DFT results

At the transition-state theory on r2SCAN+rVV10 level, the reaction Si-O + NH3 → Si-NH2 + H-O of one molecule with one Si-O bond in non-crystalline SiOₓ of composition x = 1.75 (Si₄₀O₇₀ cell) (at one 1.63 Å bond picked as typical, with the attacked Si bonded to 3 O and 1 Si, and the leaving O to 2 Si at an angle of 144° to the bond) (remark: not checked against measurements; the glass is a bond-switching model; may be several orders of magnitude too high; no tunnelling or back reaction) shows a log₁₀ of the elementary-step rate constant in s⁻¹ once the molecule has reached the bond, at 25 °C of -32.4 and a decadic logarithm of the rate in s⁻¹, normalised per bond, with the dissolved molecules in equilibrium with 1 bar of gas at 25 °C of -32.4.
At the r2SCAN-D4//ωB97X-D3(BJ) level, the gas-phase dissociative ionization e⁻ + GaMe2(dmae) → GaMe2⁺ + dmae + 2 e⁻ (dmae: 2-dimethylaminoethoxo) (remark: not checked against measurements) shows a 0 K thermochemical threshold energy of 10.33 eV.